| crystal | symmetry | system | method | remark | result |
|---|---|---|---|---|---|
| ThNi2Ge2 | #139 | - | r2SCAN | - | net moment 0.0 μB per atom |
| YCo2Zn10 | #69 | - | r2SCAN+DMFT at 600 K with a fixed double counting | - | magnetic ions' share of the states at the poorer edge of the gap by DMFT, taken as 0 if there is no gap or a wide band sets it 0.00 % |
| MgMnTi2O6 | #146 | (10-14) face | r2SCAN | - | surface energy 1.1 J/m² |
| GdTe2 | P4/nmm | - | r2SCAN with spin-orbit coupling, self-consistent | - | self-consistent anisotropy constant K in r2SCAN 0.43 MJ/m³; self-consistent anisotropy energy per magnetic atom in r2SCAN 0.241 meV |
| ScTiO3 | #148 | - | r2SCAN+U | - | bulk modulus 195 GPa |
| Co9Si4B2 | #121 | - | r2SCAN | - | computed band gap 0.0 eV |
| V2Mn3Ga | #164 | - | r2SCAN | - | volume 14 Å³ per atom |
| ZrTaN | #129 | - | r2SCAN | - | computed band gap 0.0 eV |
| AgFe2AlTe4 | I-42m | (112) surface | r2SCAN+rVV10 | may be polar | surface energy 0.5 J/m² |
| Mn2Pd3Sn | #12 | (101) face | r2SCAN | - | surface energy 1.3 J/m² |
| antifluorite K2O | Fm-3m | - | the relaxation of a second structure type (r2SCAN) | - | computed change of the functional's gap to the rutile form -1.27 eV; change of volume to the rutile form 19.4 % |
| Ag2HgSiSeS3 | #31 | - | HSE06 | - | computed least direct gap 1.37 eV; computed band gap with spin-orbit coupling 1.37 eV |
| TlV2Te4 | #12 | - | r2SCAN+rVV10 | - | volume 29 Å³ per atom |
| ZrFe5Si3 | #123 | (113) face | r2SCAN | - | surface energy 2.0 J/m² |
| Ba3AsP2 | #189 | - | HSE06 | - | computed band gap 1.3 eV |
| TlSr2YCu2O7 | P4/mmm | (103) surface | r2SCAN | - | surface energy 1.1 J/m² |
| Pt2In3 | #164 | - | r2SCAN | - | shear modulus 47 GPa; Young's modulus 126 GPa |
| ScCuSi | #62 | - | r2SCAN | - | shear modulus 68 GPa; Young's modulus 173 GPa |
| NaMo2(P2O7)2 | #1 | - | the RPA on the spins' coupling (on r2SCAN+U's orbitals) | too small to rank the orders | lead of parallel spins by the RPA 0.0 meV per magnetic atom |
| InMo3Se3 | #176 | - | r2SCAN | - | energy of formation -0.5 eV per atom |
| Fe4Pt | #139 | (101) face | r2SCAN | - | surface energy 2.3 J/m² |
| Ni3Sn-type UPt3 | - | - | r2SCAN | - | net moment 0.5 μB per atom |
| Ba3SrN2F2 | #160 | - | r2SCAN | - | energy of formation -2.0 eV per atom |
| LiTeO2Br | #11 | - | r2SCAN | - | computed band gap 3.0 eV |
| Hf2CoCuGe2 | P3m1 | - | r2SCAN | - | density 11.05 g/cm³; energy above competing phases 13 meV/atom; cohesive energy 5.43 eV/atom; states at Fermi level 0.11 per eV per atom |
| SbSe | #164 | - | optB86b-vdW | - | energy of formation -0.2 eV per atom |
| Heusler Co2TiAl | #225 | (110) face | r2SCAN | - | work function 4.5 eV |
| Ca3CoMnO6 | #15 | - | r2SCAN+U | - | energy of formation -2.6 eV per atom |
| NaCl-type BaO | - | - | diffusion Monte Carlo on cohesion (with LDA's fixed nodes, against r2SCAN) | - | correction by diffusion Monte Carlo to the cohesive energy -0.10 eV per atom |
| Mn2Pb | Cmcm | - | r2SCAN | - | energy of formation 0.2 eV per atom |
| BaMg2Se3 | #71 | - | r2SCAN+rVV10 | - | density 4.48 g/cm³; energy above competing phases 34 meV/atom; cohesive energy 4.08 eV/atom |
| Co4ZnSi3 | #146 | - | the RPA on formation and cohesion (on r2SCAN's orbitals) | from ferromagnetic hcp Co | formation energy by the RPA -0.31 eV per atom |